Simulation summary

- reaction Ru(Me-amd)2(CO)2* → Ru(Me-amd)2(CO)* + CO* on Ru(0001), Me-amd: N,N'-dimethylacetamidinate: optB88-vdW//rev-vdW-DF2 (remark: the same calculation in rev-vdW-DF2 missed its lab check) forward activation barrier from the adsorbed reactant 0.38 eV, ETS relative to the gas-phase reactant -3.12 eV
- reaction HCl* → Cl* + H* on Si-terminated CoSi2(111) precovered with 2.0 Co(Cp) per nm², slab cell with a surface area of 1.49 nm²: optB88-vdW//rev-vdW-DF2 (remark: the same calculation in rev-vdW-DF2 missed its lab check on clean surfaces' barriers; the barrier may be too low, as DFT didn't follow the whole path) forward activation barrier from the adsorbed reactant 0.04 eV, transition-state energy relative to the separately adsorbed products 1.08 eV
- CHC* -> C2* + H* on γ-TiAl(110) with Al termination: rev-vdW-DF2 (remark: this method missed its lab check) forward activation barrier from the adsorbed reactant 1.28 eV
- CH2C(ads) → CH2(ads) + C(ads) on Mo(321): rev-vdW-DF2 (remark: this method missed its lab check) forward activation barrier from the adsorbed reactant 1.14 eV
- elementary step Ni(PF3)* → Ni* + PF3* on the Al/Ni-terminated NiAl(110) slab: optB88-vdW//rev-vdW-DF2 (remark: the same calculation in rev-vdW-DF2 missed its lab check; an earlier saddle may be higher; the saddle is mainly another motion than the bond's breaking) forward activation barrier from the adsorbed reactant 0.85 eV
- decomposition of chemisorbed or physisorbed CH3NH to surface-bound CH2NH and H on Hf/N-terminated HfN(100): r2SCAN+rVV10//rev-vdW-DF2 (remark: the same calculation in rev-vdW-DF2 missed its lab check; the program warned about an electronic state) forward activation barrier from the adsorbed reactant 0.90 eV
- the reaction CHCC* → CH* + C2* on Si-terminated NiSi2(111): RPBE//rev-vdW-DF2 (remark: the surface itself rearranges; a much lower path may exist) forward activation barrier from the adsorbed reactant 2.04 eV
- the reaction Ir(CH3CH(CH2)CH3)F5* → IrF5* + CH3CH(CH2)CH3* on Al/Ir-terminated IrAl(110): optB88-vdW//rev-vdW-DF2 (remark: the same calculation in rev-vdW-DF2 missed its lab check; a bond is so stretched that an adsorbate may be little more than its pieces; the barrier may be far too high, as the path may not begin at the reactant's lowest pose; only an estimate, as no saddle converged) forward activation barrier from the adsorbed reactant 0.57 eV
- loss of one H atom from adsorbed CHCHCHCHCHCO to the Rh(111) surface, leaving CCHCHCHCHCO* and H*: r2SCAN+rVV10//rev-vdW-DF2 (remark: the same calculation in rev-vdW-DF2 missed its lab check; the slab's lower magnetic state isn't used) forward activation barrier from the adsorbed reactant 0.32 eV
- CH3CH2CH2C* → CH3CH2CHC* + H* on the Si-terminated tetragonal WSi2(112) surface: rev-vdW-DF2 (remark: this method missed its lab check) forward activation barrier from the adsorbed reactant 1.10 eV
- SiH3N(CH3)2* → N(CH3)2* + SiH3* on Si-terminated PtSi(011) (b < a < c): RPBE//rev-vdW-DF2 forward activation barrier from the adsorbed reactant 0.53 eV, ETS relative to the gas-phase reactant 0.22 eV
- dissociation of adsorbed SiIOH into adsorbed SiOH and adsorbed I on the Ru/Si-terminated (110) surface of CsCl-type RuSi: rev-vdW-DF2 (remark: this method missed its lab check) forward activation barrier from the adsorbed reactant 0.07 eV